According to AM05, sulvanite-type copper vanadium selenide has a heat of formation of -0.5 eV per atom.
At the r2SCAN level, Nb5MoSi2 (space group P-4m2) shows a unit cell dimension a of 5.051 Å, a c lattice constant of 5.071 Å, a mass per unit volume of 7.913 g/cm³, a ⟨d$_{NN}$⟩ of 2.588 Å and an average distance from Nb to its 14 nearest neighbors of 2.940 Å.
At the HSE06 level, K$_4$AgCl$_5$ (space group No. 79) shows a cell volume per atom of 30 Å³/atom.
At the MS-PBEl level, CsKUBr$_6$ (space group No. 216) shows a magnetization M of 0.2 μ_B/atom.
According to PBEsol, a neutral Si vacancy in Sc6PdSi2 (space group P31m) (27-atom cell, from the pure elements) has a defect formation enthalpy ΔH$_f$ of 2.5 eV.
At the HSE12 level, Ti$_8$ZnSb$_2$ (space group No. 12) shows a theoretical bandgap energy of 0.0 eV.
According to HSE06, ZrTi4Ir (space group C2/m) (remark: doubtful: it includes the strain energy of another functional's geometry) has a heat of formation of -0.4 eV per atom.
According to PBEsol, Ni$_{\mathrm{Au}}$ (9-fold site) in Sr$_3$Mg$_4$Au$_4$ (space group No. 71) (1 in 12) has a density of states within about 0.4 eV of the Fermi energy of 0.489 states/eV per atom.